First-principles data

ScRu4Sn3 (I4/mmm) was studied in HSE06 (remark: doubtful: it includes the strain energy of another functional's geometry), where its ΔE_f equals -0.56 eV/atom.